Relaxed structures from a DFT study of Tc on Ti's site in SrTiO3 (I4/mcm)

They can include metastable forms and reference structures, such as a clean host or a free molecule. Learned potentials proposed many of the starting structures, and made any amorphous part.

A periodic cell (O78Sr26TcTi25, charge -1, net moment 2 μB), relaxed in HSE06:
130
Lattice="11.0356 -5.5178 0 8.2767 8.2767 3.913 -2.7588 2.759 11.7386" pbc="T T T"
O 8.327 -2.782 1.931
O 5.454 -0.03 1.934
O 10.979 -0.031 1.924
Sr 11.039 -2.737 1.973
Sr 2.766 0.025 1.975
Sr 8.28 0.028 1.98
O 2.834 2.756 1.958
Sr 5.512 2.787 1.972
O 12.321 1.435 3.839
O 4.211 -1.493 3.933
O 9.733 -1.49 3.92
O 6.973 -1.332 3.852
O 12.497 -1.328 3.856
Ti 5.52 0.053 3.949
O 4.061 1.265 3.934
O 9.572 1.262 3.933
O 15.076 1.261 3.938
O 1.312 1.442 3.9
O 6.811 1.423 3.852
Ti 2.758 2.807 3.934
Ti 8.283 2.809 3.943
Ti 13.804 2.796 3.949
O 9.728 4.021 3.94
O 15.242 4.027 3.924
O 6.978 4.184 3.856
O 12.492 4.189 3.85
Ti 5.514 5.563 3.943
Ti 11.054 5.554 3.924
O 6.764 6.922 3.888
Tc 8.275 8.273 3.912
O 9.577 -4.241 3.961
Ti 8.274 -2.715 3.956
Ti 11.032 0.051 3.954
O 4.219 4.025 3.956
O 9.592 6.776 3.952
O 8.216 -2.77 5.836
O 5.57 -0.025 5.84
O 11.101 -0.02 5.83
O 8.213 2.731 5.843
O 13.742 2.737 5.833
Sr 11.035 -2.732 5.878
Sr 2.751 0.042 5.882
Sr 8.273 0.028 5.897
Sr 13.795 0.023 5.895
O 2.715 2.745 5.867
Sr 5.515 2.792 5.891
Sr 11.04 2.789 5.897
Sr 16.548 2.795 5.893
O 5.565 5.476 5.879
Sr 8.278 5.538 5.894
O 11.093 5.482 5.854
Sr 13.801 5.549 5.892
O 8.227 8.271 5.941
O 9.597 -1.315 7.749
O 6.821 -1.477 7.837
O 6.971 1.269 7.844
O 12.501 1.277 7.822
O 4.215 1.424 7.768
O 9.738 1.428 7.758
O 15.259 1.425 7.767
Ti 2.764 2.814 7.849
O 1.309 4.033 7.847
O 12.343 4.025 7.849
O 4.058 4.18 7.799
O 9.572 4.181 7.763
O 15.098 4.182 7.757
Ti 5.523 5.572 7.847
O 9.741 6.938 7.788
Ti 8.271 8.325 7.803
Ti 8.258 -2.732 7.866
Ti 5.522 0.049 7.864
Ti 11.018 0.032 7.864
O 1.452 1.275 7.865
Ti 8.276 2.811 7.865
Ti 13.778 2.795 7.87
O 6.825 4.027 7.854
Ti 11.043 5.57 7.853
O 6.969 6.781 7.883
O 8.335 -2.771 9.709
O 5.455 -0.022 9.749
O 11.003 0.001 9.745
O 13.855 2.729 9.749
Sr 2.763 0.035 9.801
Sr 8.276 0.028 9.804
O 2.807 2.73 9.769
O 8.336 2.723 9.753
Sr 0.014 2.78 9.789
Sr 5.516 2.796 9.806
Sr 11.033 2.779 9.816
Sr 2.753 5.55 9.806
O 5.455 5.488 9.777
O 10.983 5.481 9.76
Sr 13.792 5.544 9.808
Sr 8.284 5.558 9.803
O 8.34 8.244 9.798
Sr 5.516 8.305 9.801
O 6.952 -1.289 11.683
O 1.295 1.429 11.688
O 6.811 1.441 11.673
O 12.359 1.445 11.68
O 15.251 4.034 11.743
O 1.479 4.199 11.685
O 6.984 4.19 11.678
O 12.5 4.188 11.679
O 6.817 6.943 11.698
O 12.338 6.941 11.675
Ti 8.285 8.332 11.729
O 6.978 9.706 11.677
O 9.796 -1.423 11.766
Ti 5.536 0.036 11.777
Ti 11.007 -0.005 11.771
O 4.058 1.271 11.76
O 9.591 1.292 11.758
Ti 2.777 2.799 11.77
Ti 8.284 2.804 11.779
Ti 13.767 2.781 11.779
O 4.22 4.023 11.77
O 9.729 4.037 11.755
Ti 5.522 5.565 11.76
Ti 11.034 5.568 11.77
O 4.074 6.793 11.769
O 9.589 6.789 11.772
O 13.737 2.736 13.674
Sr 11.03 2.777 13.708
O 5.574 5.489 13.677
O 11.1 5.486 13.666
Sr 13.785 5.544 13.706
Sr 8.277 5.557 13.708
Sr 5.521 8.288 13.692
O 8.213 8.252 13.687

A periodic cell (O78Sr26TcTi25, net moment 3 μB), relaxed in HSE06:
130
Lattice="11.0356 -5.5178 0 8.2767 8.2767 3.913 -2.7588 2.759 11.7386" pbc="T T T"
O 8.321 -2.829 1.908
O 5.573 0.083 1.898
O 11.095 0.083 1.896
O 2.811 2.683 1.896
Sr 11.032 -2.757 1.966
Sr 2.765 0.001 1.974
Sr 8.268 -0.005 1.963
Sr 5.514 2.758 1.968
O 6.907 -1.428 3.812
O 12.425 -1.426 3.803
O 4.152 -1.325 3.799
O 9.668 -1.325 3.8
O 6.898 4.079 3.805
O 12.409 4.088 3.802
O 4.146 4.195 3.796
O 9.661 4.193 3.797
O 15.163 4.208 3.8
O 9.76 -4.082 3.935
Ti 8.251 -2.764 3.922
Ti 5.495 -0.002 3.938
Ti 11.011 -0.004 3.939
O 1.493 1.341 3.93
O 7.009 1.331 3.915
O 12.52 1.339 3.918
O 4.249 1.43 3.914
O 9.764 1.428 3.913
O 15.27 1.433 3.911
Ti 13.782 2.745 3.939
Ti 2.741 2.764 3.938
Ti 8.255 2.754 3.937
Ti 5.51 5.517 3.94
Ti 11.034 5.489 3.934
O 6.978 6.821 3.936
O 9.779 6.94 3.931
O 8.331 -2.666 5.823
O 5.571 -0.075 5.81
O 11.086 -0.079 5.809
O 8.336 2.841 5.808
O 13.855 2.846 5.807
O 2.822 2.851 5.811
O 5.555 5.43 5.815
O 11.094 5.433 5.812
Sr 11.033 -2.765 5.87
Sr 2.744 0 5.873
Sr 8.267 0.004 5.872
Sr 13.792 -0.002 5.877
Sr 5.509 2.759 5.878
Sr 11.029 2.752 5.878
Sr 16.561 2.754 5.869
Sr 8.275 5.518 5.877
Sr 13.792 5.515 5.877
O 8.326 8.373 5.854
O 4.147 1.33 7.712
O 9.667 1.328 7.718
O 15.187 1.331 7.717
O 1.389 1.439 7.712
O 6.911 1.434 7.713
O 12.428 1.433 7.704
O 9.673 6.846 7.724
O 6.906 6.948 7.722
Ti 8.252 -2.757 7.81
O 9.767 -1.426 7.837
O 7.008 -1.327 7.831
Ti 5.489 -0.001 7.847
Ti 2.738 2.758 7.847
Ti 8.25 2.76 7.849
O 4.248 4.092 7.841
O 9.768 4.093 7.828
O 15.287 4.095 7.836
O 1.489 4.188 7.83
O 7.01 4.189 7.823
O 12.53 4.186 7.829
Ti 5.494 5.518 7.849
Ti 11.011 5.515 7.847
Ti 8.254 8.279 7.83
Ti 11.012 -0.002 7.851
Ti 13.768 2.754 7.851
O 8.316 -2.85 9.712
O 5.567 0.093 9.721
O 11.098 0.088 9.72
O 2.807 2.679 9.723
O 8.329 2.683 9.72
O 13.842 2.674 9.72
O 5.575 5.598 9.725
O 11.1 5.597 9.723
O 8.33 8.198 9.725
Sr 2.75 -0.004 9.786
Sr 8.268 0.017 9.776
Sr 0.021 2.755 9.77
Sr 5.508 2.759 9.794
Sr 11.027 2.765 9.789
Sr 2.756 5.514 9.79
Sr 8.266 5.522 9.787
Sr 13.78 5.518 9.782
Sr 5.517 8.27 9.78
O 6.862 -1.411 11.632
O 9.663 -1.3 11.623
O 1.385 4.085 11.629
O 6.908 4.093 11.632
O 12.426 4.085 11.632
O 4.147 4.196 11.626
O 9.665 4.201 11.623
O 15.18 4.192 11.614
O 6.905 9.608 11.627
O 1.494 1.33 11.744
O 7.009 1.34 11.744
O 12.524 1.326 11.743
O 4.251 1.439 11.744
O 9.774 1.441 11.738
Tc -2.731 2.76 11.711
O 4.25 6.95 11.738
O 7.008 6.855 11.745
O 12.531 6.852 11.743
O 9.77 6.951 11.738
Ti 5.497 -0.012 11.755
Ti 11.037 0.019 11.763
Ti 2.739 2.749 11.765
Ti 8.254 2.754 11.765
Ti 13.779 2.766 11.762
Ti 5.493 5.51 11.759
Ti 11.006 5.516 11.76
Ti 8.25 8.275 11.751
O 13.851 2.839 13.629
O 5.568 5.444 13.635
O 11.088 5.444 13.634
O 8.333 8.364 13.633
Sr 11.033 2.761 13.709
Sr 8.269 5.513 13.7
Sr 13.781 5.518 13.695
Sr 5.516 8.257 13.69

A periodic cell (O78Sr26TcTi25, charge +1, net moment 2 μB), relaxed in HSE06:
130
Lattice="11.0356 -5.5178 0 8.2767 8.2767 3.913 -2.7588 2.759 11.7386" pbc="T T T"
Sr 11.053 -2.752 1.939
Sr 8.302 -0.012 1.935
Sr 5.523 2.761 1.927
O 8.245 -2.709 2.001
O 5.459 -0.082 2.004
O 10.989 -0.068 2.003
Sr 2.76 0.022 1.957
O 2.73 2.808 2.003
O 9.575 -4.177 3.909
Ti 8.324 -2.763 3.875
Ti 5.526 -0.041 3.871
Ti 11.083 -0.006 3.872
O 4.061 1.34 3.915
O 15.087 1.337 3.903
O 1.299 1.416 3.901
O 6.828 1.432 3.889
O 9.578 1.358 3.914
O 12.323 1.434 3.904
Ti 8.262 2.696 3.867
Ti 13.858 2.723 3.879
Ti 2.806 2.756 3.877
Ti 5.574 5.501 3.873
Tc 11.023 5.514 3.923
O 9.595 6.807 3.897
O 6.825 6.923 3.906
O 4.147 -1.418 4.024
O 9.654 -1.418 3.999
O 6.896 -1.332 3.985
O 12.421 -1.328 3.988
O 4.149 4.089 4
O 9.688 4.117 4.008
O 15.157 4.084 4.005
O 6.919 4.188 3.996
O 12.387 4.201 3.989
Sr 11.063 -2.764 5.847
Sr 8.299 -0.019 5.85
O 8.228 -2.818 5.912
Sr 2.775 0.002 5.858
Sr 13.823 -0.013 5.853
O 5.503 0.071 5.915
O 11.003 0.057 5.915
O 2.715 2.698 5.913
O 8.235 2.695 5.913
Sr 11.051 2.728 5.868
O 13.744 2.692 5.91
Sr 5.531 2.752 5.852
Sr 16.577 2.761 5.859
Sr 8.272 5.517 5.872
Sr 13.825 5.503 5.87
O 5.486 5.58 5.913
O 11.022 5.597 5.928
O 8.241 8.194 5.915
Ti 8.32 -2.758 7.787
O 6.813 -1.421 7.829
O 9.572 -1.348 7.819
Ti 5.559 0.001 7.781
Ti 11.077 -0.003 7.785
Ti 2.8 2.76 7.788
Ti 8.311 2.752 7.781
Ti 13.835 2.756 7.787
O 1.296 4.096 7.829
O 6.817 4.1 7.822
O 12.333 4.1 7.824
O 4.056 4.169 7.813
O 9.578 4.178 7.812
O 15.088 4.173 7.818
Ti 5.557 5.519 7.788
Ti 11.064 5.498 7.829
Ti 8.322 8.275 7.798
O 1.379 1.333 7.905
O 6.894 1.337 7.922
O 12.406 1.335 7.914
O 4.133 1.412 7.904
O 9.652 1.419 7.903
O 15.168 1.418 7.901
O 6.892 6.85 7.918
O 9.66 6.938 7.914
Sr 5.541 2.77 9.748
Sr 2.778 5.53 9.749
O 8.246 -2.711 9.829
O 5.466 -0.077 9.832
O 10.987 -0.074 9.831
Sr 2.774 0.003 9.753
Sr 8.289 0.013 9.75
Sr 0.006 2.771 9.752
O 2.732 2.813 9.831
O 8.247 2.813 9.829
Sr 11.057 2.753 9.764
O 13.759 2.808 9.827
O 5.46 5.438 9.827
O 10.997 5.436 9.816
Sr 8.297 5.524 9.763
Sr 13.823 5.509 9.77
Sr 5.548 8.283 9.756
O 8.245 8.34 9.824
Ti 8.253 -2.701 11.705
Ti 5.512 0.037 11.694
Ti 11.056 0.013 11.696
O 4.032 1.309 11.744
O 9.564 1.312 11.741
O 1.262 1.387 11.705
O 6.798 1.404 11.729
O 12.329 1.394 11.732
Ti 2.798 2.809 11.7
Ti 8.308 2.773 11.696
Ti 13.834 2.763 11.697
Ti 5.564 5.54 11.694
Ti 11.074 5.523 11.714
O 4.051 6.841 11.739
O 9.577 6.843 11.712
O 6.809 6.921 11.706
O 12.333 6.923 11.719
Ti 8.323 8.284 11.712
O 9.662 -1.462 11.831
O 6.905 -1.361 11.817
O 1.374 4.146 11.819
O 4.132 4.071 11.839
O 9.653 4.078 11.825
O 15.167 4.086 11.823
O 6.892 4.167 11.817
O 12.409 4.165 11.818
O 6.889 9.692 11.806
Sr 11.059 2.749 13.665
O 13.755 2.686 13.742
Sr 8.295 5.508 13.667
Sr 13.814 5.518 13.663
O 5.495 5.585 13.74
O 10.999 5.578 13.732
O 8.235 8.187 13.696
Sr 5.529 8.28 13.661

A periodic cell (O78Sr26TcTi25, charge +2, net moment 1 μB), relaxed in HSE06:
130
Lattice="11.0356 -5.5178 0 8.2767 8.2767 3.913 -2.7588 2.759 11.7386" pbc="T T T"
Sr 11.044 -2.732 1.932
Sr 8.293 -0.004 1.923
Sr 5.517 2.763 1.916
O 8.241 -2.73 1.987
O 5.459 -0.076 1.991
O 10.988 -0.054 1.991
Sr 2.769 0.038 1.961
O 2.727 2.792 1.993
O 9.587 -4.178 3.891
Ti 8.32 -2.761 3.858
Ti 5.535 -0.026 3.858
Ti 11.077 -0.001 3.861
O 4.072 1.349 3.916
O 1.304 1.396 3.891
O 6.834 1.404 3.89
O 9.578 1.351 3.908
O 12.323 1.435 3.906
O 15.103 1.357 3.89
Ti 8.275 2.698 3.854
Ti 13.876 2.693 3.88
Ti 2.801 2.761 3.866
Ti 5.584 5.482 3.865
Tc 11.018 5.521 3.896
O 9.661 6.744 3.928
O 6.857 6.889 3.909
O 4.122 -1.411 3.994
O 6.88 -1.36 3.967
O 9.641 -1.418 3.975
O 12.406 -1.339 3.967
O 4.127 4.104 3.984
O 9.661 4.106 3.986
O 15.115 4.107 3.989
O 6.891 4.158 3.979
O 12.299 4.236 4.014
Sr 11.057 -2.747 5.824
Sr 2.782 0.006 5.838
Sr 8.292 -0.019 5.837
Sr 5.525 2.744 5.842
O 8.241 -2.825 5.907
O 5.499 0.037 5.906
O 10.994 0.038 5.903
Sr 13.812 -0.022 5.852
O 2.703 2.702 5.903
O 8.228 2.698 5.902
Sr 11.028 2.718 5.876
O 13.725 2.714 5.888
Sr 16.559 2.76 5.861
Sr 8.258 5.494 5.878
Sr 13.827 5.521 5.885
O 5.476 5.57 5.899
O 11.011 5.591 5.884
O 8.252 8.178 5.889
Ti 8.31 -2.76 7.773
O 6.834 -1.421 7.843
O 9.586 -1.378 7.825
Ti 5.553 0.004 7.771
Ti 11.066 0.001 7.773
Ti 2.79 2.763 7.774
Ti 8.303 2.753 7.768
Ti 13.821 2.76 7.776
O 1.309 4.109 7.825
O 6.825 4.112 7.816
O 12.334 4.118 7.806
O 4.066 4.15 7.809
O 9.586 4.156 7.803
O 15.096 4.153 7.816
Ti 5.548 5.52 7.772
Ti 11.061 5.511 7.835
Ti 8.314 8.276 7.756
O 1.352 1.339 7.902
O 6.872 1.344 7.901
O 12.382 1.349 7.89
O 4.115 1.389 7.88
O 9.63 1.395 7.882
O 15.14 1.404 7.875
O 6.873 6.862 7.896
O 9.638 6.916 7.888
Sr 2.787 0.015 9.715
Sr 8.276 0.023 9.73
Sr 0.002 2.803 9.719
Sr 5.529 2.778 9.729
Sr 2.764 5.537 9.733
Sr 8.287 5.513 9.742
Sr 5.523 8.281 9.732
O 8.267 -2.767 9.837
O 5.459 -0.071 9.822
O 10.983 -0.067 9.82
O 2.733 2.8 9.818
O 8.241 2.793 9.815
Sr 11.042 2.756 9.753
O 13.737 2.804 9.813
O 5.459 5.458 9.815
O 10.985 5.452 9.805
Sr 13.819 5.515 9.761
O 8.242 8.327 9.811
Ti 8.306 8.292 11.64
Ti 8.197 -2.664 11.697
Ti 11.036 0.018 11.684
Ti 5.472 0.067 11.682
O 4.049 1.325 11.74
O 9.57 1.311 11.738
O 1.277 1.368 11.69
O 6.808 1.383 11.727
O 12.334 1.379 11.73
Ti 2.782 2.833 11.684
Ti 8.291 2.774 11.68
Ti 13.816 2.765 11.685
Ti 5.551 5.543 11.677
Ti 11.058 5.526 11.713
O 4.06 6.858 11.731
O 6.823 6.907 11.724
O 9.572 6.861 11.731
O 12.339 6.9 11.723
O 9.656 -1.479 11.814
O 6.886 -1.387 11.794
O 1.365 4.129 11.8
O 4.117 4.088 11.814
O 6.874 4.148 11.792
O 9.633 4.085 11.801
O 15.143 4.096 11.8
O 12.379 4.154 11.822
O 6.878 9.652 11.817
Sr 11.049 2.737 13.648
Sr 8.274 5.478 13.634
Sr 13.802 5.517 13.639
Sr 5.488 8.269 13.626
O 13.757 2.692 13.733
O 5.483 5.562 13.728
O 10.953 5.596 13.74
O 8.232 8.193 13.765

A periodic cell (O78Sr26TcTi25, charge +3), relaxed in HSE06:
130
Lattice="11.0356 -5.5178 0 8.2767 8.2767 3.913 -2.7588 2.759 11.7386" pbc="T T T"
O 8.32 -2.798 1.934
O 5.56 0.029 1.921
O 11.081 0.02 1.927
O 2.752 2.697 1.91
Sr 11.034 -2.698 2.004
Sr 2.804 -0.009 2.02
Sr 8.256 0.025 1.986
Sr 5.527 2.746 1.991
O 4.15 4.172 3.836
O 9.73 -4.116 3.878
Ti 8.246 -2.763 3.855
O 4.168 -1.35 3.868
O 6.933 -1.401 3.873
O 12.433 -1.404 3.88
O 9.676 -1.345 3.873
O 1.434 1.35 3.898
O 4.207 1.403 3.896
O 6.965 1.378 3.91
O 9.73 1.428 3.898
O 12.498 1.361 3.918
O 15.265 1.432 3.886
O 12.418 4.131 3.888
O 6.914 4.151 3.871
O 9.655 4.213 3.854
O 15.21 4.17 3.868
Ti 5.46 5.426 3.949
O 7.036 6.94 3.931
O 9.652 7.009 3.901
Ti 5.486 -0.003 3.955
Ti 11.008 -0.012 3.97
Ti 2.703 2.721 3.961
Ti 8.264 2.744 3.964
Ti 13.824 2.694 3.969
Ti 11.101 5.419 3.964
O 8.335 8.321 5.739
O 5.563 -0.029 5.849
O 11.051 -0.028 5.848
O 2.808 2.772 5.827
O 8.327 2.79 5.833
O 13.847 2.789 5.838
O 5.546 5.512 5.813
O 11.043 5.529 5.825
O 8.335 -2.733 5.87
Sr 11.036 -2.748 5.892
Sr 2.747 -0.01 5.917
Sr 8.263 0.023 5.874
Sr 13.768 -0.021 5.922
Sr 5.503 2.734 5.913
Sr 11.03 2.734 5.921
Sr 16.499 2.742 5.927
Sr 8.275 5.455 5.93
Sr 13.772 5.513 5.908
Ti 8.278 -2.727 7.712
O 6.928 6.933 7.728
O 6.97 -1.379 7.849
O 4.171 1.349 7.803
O 9.679 1.35 7.798
O 1.397 1.4 7.769
O 6.927 1.395 7.781
O 12.432 1.394 7.788
O 15.194 1.365 7.792
O 1.437 4.147 7.81
O 4.201 4.126 7.808
O 9.716 4.128 7.817
O 15.239 4.129 7.84
O 6.957 4.156 7.801
O 12.47 4.161 7.8
O 9.669 6.896 7.768
O 9.705 -1.418 7.872
Ti 5.482 -0.003 7.85
Ti 11.013 0.019 7.885
Ti 2.72 2.755 7.87
Ti 8.234 2.761 7.875
Ti 13.756 2.764 7.883
Ti 5.479 5.514 7.864
Ti 10.988 5.518 7.877
Ti 8.237 8.264 7.941
O 2.783 2.731 9.748
O 5.576 5.55 9.738
O 11.069 5.552 9.747
Sr 2.739 -0.007 9.788
O 5.584 0.006 9.777
O 11.073 0.005 9.766
Sr 8.27 0.063 9.755
O 8.301 2.737 9.751
O 13.809 2.74 9.758
Sr 0.042 2.765 9.759
Sr 5.49 2.783 9.79
Sr 11.014 2.792 9.808
Sr 2.761 5.532 9.799
Sr 8.247 5.497 9.83
Sr 13.757 5.529 9.781
Sr 5.49 8.261 9.799
O 8.275 8.254 9.755
O 8.281 -2.797 9.867
O 6.968 -1.483 11.712
O 9.582 -1.417 11.665
Ti 5.427 0.062 11.73
O 6.972 1.318 11.744
O 1.419 1.372 11.731
O 4.2 1.399 11.728
O 9.71 1.371 11.719
Tc -2.739 2.761 11.729
O 1.355 4.095 11.699
O 6.899 4.091 11.703
O 12.431 4.111 11.709
O 4.134 4.169 11.676
O 9.671 4.155 11.693
O 15.191 4.16 11.707
O 4.191 6.916 11.717
O 6.957 6.878 11.748
O 9.707 6.922 11.731
O 12.481 6.879 11.737
O 6.901 9.637 11.745
Ti 11.093 0.108 11.785
O 12.463 1.345 11.766
Ti 2.689 2.786 11.778
Ti 8.226 2.756 11.786
Ti 13.814 2.829 11.791
Ti 5.47 5.516 11.78
Ti 10.982 5.519 11.79
Ti 8.233 8.272 11.818
Sr 11.006 2.776 13.723
O 13.867 2.816 13.673
O 5.535 5.498 13.657
Sr 8.26 5.486 13.722
O 11.055 5.508 13.665
Sr 13.739 5.535 13.664
Sr 5.52 8.217 13.68
O 8.307 8.33 13.68

A periodic cell (O78Sr26TcTi25, charge +2, net moment 1 μB), relaxed in HSE06:
130
Lattice="11.0356 -5.5178 0 8.2767 8.2767 3.913 -2.7588 2.759 11.7386" pbc="T T T"
O 8.359 -2.84 1.923
O 5.552 0.062 1.931
O 11.08 0.05 1.935
O 2.794 2.712 1.936
Sr 11.037 -2.723 2.03
Sr 2.787 0.005 2.038
Sr 8.262 0.018 2.016
Sr 5.517 2.751 2.01
O 6.931 -1.399 3.841
O 9.739 -4.105 3.933
O 12.436 -1.393 3.872
O 4.167 -1.34 3.865
O 9.677 -1.329 3.864
O 1.452 1.365 3.938
O 4.215 1.416 3.933
O 6.977 1.376 3.933
O 9.741 1.446 3.926
O 12.503 1.372 3.935
O 15.262 1.432 3.925
O 6.91 4.143 3.864
O 12.424 4.141 3.87
O 4.158 4.187 3.852
O 9.653 4.235 3.851
O 15.23 4.167 3.85
O 9.65 7.048 3.91
Tc 8.293 8.27 3.942
Ti 8.253 -2.772 3.951
Ti 5.495 -0.01 3.979
Ti 11.021 -0.019 3.984
Ti 2.724 2.73 3.986
Ti 8.275 2.737 3.98
Ti 13.839 2.689 3.982
Ti 5.493 5.44 3.98
Ti 11.113 5.419 3.967
O 6.999 6.904 3.971
O 11.071 -0.037 5.849
O 2.814 2.814 5.849
O 8.326 2.822 5.844
O 13.851 2.826 5.842
O 5.544 5.475 5.846
O 11.045 5.523 5.827
O 8.318 8.356 5.811
Sr 11.024 -2.758 5.922
O 8.324 -2.697 5.859
Sr 2.752 -0.008 5.932
O 5.574 -0.048 5.851
Sr 8.269 0 5.911
Sr 13.782 -0.023 5.935
Sr 5.511 2.736 5.93
Sr 11.035 2.732 5.934
Sr 16.524 2.74 5.949
Sr 8.273 5.47 5.945
Sr 13.785 5.515 5.938
Ti 8.25 -2.756 7.829
O 1.402 1.412 7.77
O 4.17 1.351 7.788
O 6.928 1.407 7.775
O 9.68 1.36 7.782
O 12.438 1.413 7.765
O 15.195 1.366 7.784
O 9.725 4.132 7.838
O 1.45 4.162 7.848
O 6.966 4.165 7.84
O 12.477 4.177 7.822
O 6.922 6.935 7.764
O 9.673 6.898 7.76
O 6.977 -1.362 7.858
O 9.726 -1.401 7.86
Ti 5.49 -0.005 7.888
Ti 11.008 0.002 7.896
Ti 2.728 2.753 7.892
Ti 8.245 2.754 7.891
Ti 13.759 2.751 7.893
O 4.209 4.123 7.853
O 15.248 4.131 7.853
Ti 5.485 5.51 7.89
Ti 11.001 5.515 7.891
Ti 8.246 8.258 7.937
O 8.301 -2.834 9.779
Sr 2.752 -0.005 9.803
O 5.584 0.041 9.776
Sr 8.283 0.037 9.788
O 11.082 0.056 9.762
O 2.801 2.704 9.765
O 8.318 2.718 9.761
O 13.813 2.719 9.758
Sr 0.018 2.779 9.786
Sr 5.498 2.778 9.812
Sr 11.019 2.775 9.827
Sr 2.75 5.529 9.822
Sr 8.254 5.503 9.84
Sr 13.769 5.517 9.816
O 5.571 5.571 9.761
O 11.068 5.58 9.757
O 8.311 8.224 9.766
Sr 5.493 8.267 9.826
O 7.011 -1.481 11.649
O 9.649 -1.349 11.68
O 1.383 4.115 11.685
O 6.904 4.094 11.696
O 12.43 4.115 11.696
O 4.147 4.17 11.682
O 9.669 4.174 11.691
O 15.188 4.167 11.671
O 4.203 6.925 11.748
O 6.913 9.634 11.688
Ti 5.435 0.063 11.784
Ti 11.036 0.057 11.81
O 6.988 1.32 11.756
O 1.419 1.383 11.754
O 4.208 1.399 11.774
O 9.733 1.405 11.756
O 12.478 1.351 11.772
Ti 2.691 2.791 11.799
Ti 8.233 2.756 11.803
Ti 13.776 2.781 11.806
Ti 5.474 5.512 11.798
Ti 10.991 5.516 11.806
O 6.971 6.877 11.771
O 9.724 6.934 11.774
O 12.492 6.879 11.76
Ti 8.238 8.274 11.821
Sr 11.018 2.759 13.741
O 13.85 2.831 13.673
O 5.549 5.482 13.671
Sr 8.266 5.487 13.732
O 11.071 5.486 13.677
Sr 13.761 5.511 13.692
Sr 5.506 8.235 13.703
O 8.298 8.371 13.688

A periodic cell (O78Sr26TcTi25, charge +1, net moment 2 μB), relaxed in HSE06:
130
Lattice="11.0356 -5.5178 0 8.2767 8.2767 3.913 -2.7588 2.759 11.7386" pbc="T T T"
Sr 11.049 -2.744 1.927
Sr 2.772 0.016 1.939
Sr 8.285 -0.006 1.918
Sr 5.529 2.75 1.92
O 8.241 -2.717 1.992
O 5.472 -0.074 1.999
O 10.982 -0.071 1.991
O 2.723 2.811 1.994
O 9.562 -4.201 3.895
Ti 8.317 -2.762 3.862
Ti 5.546 -0.013 3.864
Ti 11.072 -0.001 3.864
O 4.045 1.328 3.907
O 9.547 1.312 3.9
O 15.067 1.334 3.889
O 1.282 1.407 3.887
O 6.803 1.415 3.896
O 12.306 1.425 3.893
Ti 8.292 2.719 3.865
Ti 13.853 2.726 3.891
Ti 2.796 2.758 3.868
Ti 5.569 5.497 3.869
Tc 11.015 5.51 3.915
O 9.595 6.805 3.908
O 6.808 6.92 3.893
O 4.129 -1.435 3.992
O 9.652 -1.447 3.993
O 6.891 -1.347 3.985
O 12.408 -1.339 3.981
O 4.128 4.085 4
O 9.651 4.053 3.999
O 15.17 4.073 3.995
O 6.887 4.173 3.988
O 12.396 4.217 4.002
Sr 11.056 -2.754 5.832
Sr 2.779 0.005 5.845
Sr 8.293 -0.015 5.84
Sr 13.812 -0.017 5.848
Sr 5.527 2.748 5.843
Sr 16.567 2.758 5.849
O 8.232 -2.845 5.91
O 5.482 0.047 5.91
O 10.991 0.051 5.906
O 2.698 2.681 5.906
O 8.215 2.676 5.906
Sr 11.044 2.73 5.865
O 13.73 2.691 5.892
Sr 8.267 5.506 5.862
Sr 13.814 5.519 5.861
O 5.474 5.584 5.902
O 11.001 5.592 5.863
O 8.237 8.179 5.897
Ti 8.31 -2.764 7.776
O 6.809 -1.434 7.826
O 9.565 -1.36 7.812
Ti 5.553 0.001 7.779
Ti 11.07 -0.005 7.779
Ti 2.788 2.753 7.78
Ti 8.309 2.753 7.774
Ti 13.828 2.757 7.787
O 1.288 4.092 7.818
O 6.802 4.092 7.809
O 12.308 4.099 7.788
O 4.046 4.167 7.796
O 9.561 4.17 7.789
O 15.073 4.167 7.806
Ti 5.549 5.511 7.778
Ti 8.309 8.275 7.761
O 1.363 1.326 7.919
O 6.88 1.325 7.914
O 12.395 1.332 7.903
O 4.125 1.406 7.897
O 9.64 1.41 7.896
O 15.153 1.419 7.893
Ti 11.064 5.513 7.862
O 6.886 6.842 7.909
O 9.649 6.926 7.884
Sr 8.285 0.011 9.743
Sr 0.005 2.769 9.746
Sr 5.524 2.765 9.747
Sr 2.771 5.515 9.747
Sr 5.527 8.267 9.746
O 8.254 -2.728 9.831
O 5.462 -0.088 9.823
O 10.981 -0.076 9.821
Sr 2.768 0.008 9.752
Sr 11.048 2.747 9.761
O 2.739 2.824 9.815
O 8.237 2.815 9.816
O 13.737 2.826 9.813
O 5.46 5.446 9.816
O 10.977 5.444 9.797
Sr 8.281 5.508 9.756
Sr 13.822 5.516 9.767
O 8.243 8.332 9.82
Ti 8.251 -2.698 11.693
Ti 5.507 0.036 11.686
Ti 11.058 0.006 11.689
O 4.066 1.322 11.73
O 9.564 1.324 11.728
O 1.313 1.441 11.698
O 6.811 1.395 11.716
O 12.315 1.415 11.718
Ti 2.762 2.775 11.686
Ti 8.306 2.76 11.687
Ti 13.823 2.753 11.694
Ti 5.542 5.509 11.69
Ti 11.066 5.521 11.737
O 4.039 6.852 11.721
O 6.803 6.925 11.724
O 9.553 6.85 11.735
O 12.314 6.921 11.715
Ti 8.3 8.276 11.657
O 6.912 -1.364 11.81
O 9.659 -1.45 11.825
O 4.132 4.081 11.822
O 9.642 4.084 11.813
O 15.155 4.085 11.82
O 1.387 4.182 11.809
O 6.885 4.168 11.806
O 12.392 4.181 11.819
O 6.887 9.673 11.831
Sr 11.05 2.743 13.663
O 13.741 2.683 13.731
Sr 8.277 5.49 13.655
Sr 13.809 5.514 13.663
O 5.47 5.57 13.732
O 10.969 5.593 13.731
Sr 5.505 8.269 13.651
O 8.224 8.192 13.774
